DFT results

[r2SCAN+rVV10] BaRh in P63/mmc: magnetization M = 0.36 μB/atom